At the HSE06 level, a neutral Cs vacancy (site 1 of 3) in Cs3RbTe2 in P-4m2 (24-atom cell, from the pure elements) (remark: doubtful: it includes the strain energy of another functional's geometry) shows a formation energy of 2.86 eV.
According to HSE06, a neutral Ge vacancy in RuNiGe4 in Fmmm (24-atom cell, from the pure elements) (remark: doubtful: it includes the strain energy of another functional's geometry) has a formation energy of 1.35 eV.
According to SevenNet-0 (machine-learned potential), a neutral Cu interstitial (Cuᵢ) in Fe₂Rb₄S₅ in P1̄, #2 (44-atom cell, from the pure elements) (remark: not the ground state; doubtful: it relaxed to a cell whose proportions differ from the given one's by over 8%) has a formation energy of 0.41 eV.
At the HSE06 level, a neutral Sc-on-Ir antisite (Sc(Ir)) in CsCl-type IrSc (32-atom cell, Ir-rich) (remark: doubtful: it includes the strain energy of another functional's geometry) shows a formation energy of 5.20 eV.
At the r2SCAN level, a neutral Xe interstitial (Xeᵢ) in Pd₆Sb₄Y in P6̄m2, #187 (33-atom cell, from the pure elements) shows a formation energy of 5.83 eV.
At the r2SCAN level, a neutral Al vacancy (next to 4 Al, 4 Ta and 4 Ti) in Ti2TaAl3 in Cmmm (36-atom cell, from the pure elements) (remark: doubtful) shows a formation energy of 3.10 eV.
At the HSE06 level, a neutral missing K atom (v(K)) in Cu₄KS₃ in P4/mmm, #123 (32-atom cell, from the pure elements) (remark: doubtful: it includes the strain energy of another functional's geometry) shows a formation energy of 2.89 eV.
At the SevenNet-0 (machine-learned potential) level, a neutral missing Sn atom (v(Sn)) in CaSnZn in F4̄3m, #216 (24-atom cell, from the pure elements) shows a formation energy of 1.80 eV.
According to r2SCAN+SOC, a neutral missing As atom (v(As)) (site 2 of 4) in As₄MoP₄Ta₃ in Cm, #8 (36-atom cell, from the pure elements) (remark: doubtful: it includes the strain energy of another functional's geometry) has a formation energy of 1.38 eV.
According to HSE06, a neutral missing N atom (v(N)) (site 4 of 4) in CN₇Zr₈ in P4/mmm, #123 (32-atom cell, from the pure elements) (remark: doubtful: it includes the strain energy of another functional's geometry) has a formation energy of 3.23 eV.
According to PET-MAD-S 1.6 (machine-learned potential), a neutral He interstitial (Heᵢ) in Ba₅Ca in P4/mmm, #123 (24-atom cell, Ca-rich) has a formation energy of 0.77 eV.
At the PBEsol level, a neutral N interstitial (Nᵢ) in CaRh₂ in Fd3̄m, #227 (24-atom cell, Ca-rich) shows a formation energy of -0.09 eV.
At the vdW-DF-cx level, a neutral missing Mg atom (v(Mg)) in Au₆Mg in P4/mmm, #123 (28-atom cell, Mg-rich) (remark: doubtful: it includes the strain energy of another functional's geometry) shows a formation energy of 2.75 eV.
At the HSE06 level, a neutral missing Sb atom (v(Sb)) (4-fold site) in Mg₄RbSb₃ in R3̄m, #166 (32-atom cell, from the pure elements) (remark: doubtful: it includes the strain energy of another functional's geometry) shows a formation energy of 3.04 eV.
According to r2SCAN+rVV10, a neutral Al vacancy (next to 3 As and 1 Sb) in GaAlAsSb in P3m1 (36-atom cell, from the pure elements) (remark: doubtful: it includes the strain energy of another functional's geometry) has a formation energy of 3.75 eV.
At the PET-OMat-S (machine-learned potential) level, a neutral missing Yb atom (v(Yb)) (14-fold site) in CdCu₂Yb₅ in I4/mcm, #140 (32-atom cell, from the pure elements) (remark: doubtful: it relaxed to a cell whose proportions differ from the given one's by over 8%) shows a formation energy of 1.53 eV.